{"formula": "Si dangling bond (backed by two C and one N) with an added S near the nitrided SiO2/4H-SiC(11-20) interface", "case": "depth 0.7 Å in 4H-SiC, interface 2", "xc": "hybrid DFT (HSE06)", "remark": "one site in one model; the site was built around H, so may be tight; a lower structure may be missing; not checked against measurements", "energy required to remove the S atom to a free neutral atom at fixed defect charge +1 [eV]": 1.16, "energy required to remove the S atom to a free neutral atom at fixed defect charge 0 [eV]": 2.81, "energy required to remove the S atom to a free neutral atom at fixed defect charge -1 [eV]": 4.12, "binding energy relative to an isolated S atom (positive if bound) with the Fermi level at the 4H-SiC valence band maximum [eV]": 1.41, "energy cost of removing the bound S as a free atom with EF at mid-gap of 4H-SiC [eV]": 2.92, "Eb vs. free S atom (EF = Ec of 4H-SiC, > 0 if bound) [eV]": 4.12}
{"formula": "As dangling bond backed by one each of As, Ga and In, with an S atom added, near the interface of Al2O3 on As-terminated In0.5Ga0.5As(001)", "case": "interface 1 (Al2O3 on the upper As-terminated In0.5Ga0.5As(001) face), 0.9 Å into the In0.5Ga0.5As", "xc": "HISS", "remark": "one site in one model; the carrier is trapped on other atoms nearby; the site was built around H, so may be tight; a lower structure may be missing; the passivant also bonds to other atoms; includes a wider rearrangement of the stack; not checked against measurements", "energy required to remove the S atom to a free neutral atom at fixed defect charge 0 [eV]": 3.30}
{"formula": "normal Si-Si bond with an extra S atom near the interface of SiO2 on the (001) face of Si0.5Ge0.5 strained to Si", "case": "1.6 Å deep in Si0.5Ge0.5, measured from interface 1", "xc": "HISS", "remark": "one site in one model; not checked against measurements", "energy required to remove the S atom to a free neutral atom at fixed defect charge 0 [eV]": 3.52, "Eb vs. free S atom (EF = EV of Si0.5Ge0.5, positive when bound) [eV]": 3.52, "E_bind(S) (isolated-atom reference, exothermic positive, EF at midgap of Si0.5Ge0.5) [eV]": 3.52, "binding energy relative to an isolated S atom with the Fermi level at the conduction band minimum of Si0.5Ge0.5 (positive = bound) [eV]": 3.52}
{"formula": "an O vacancy with added S near the interface of amorphous ZrO2 on amorphous Al2O3", "case": "0.1 Å into the amorphous Al2O3 from interface 1", "xc": "hybrid DFT (HSE06)", "remark": "one site in one model; not checked against measurements", "energy required to remove the S atom to a free neutral atom at fixed defect charge +1 [eV]": 3.43, "energy required to remove the S atom to a free neutral atom at fixed defect charge 0 [eV]": 5.06, "energy released on binding a free S atom, with the Fermi level at the conduction-band minimum of amorphous ZrO2 [eV]": 4.66}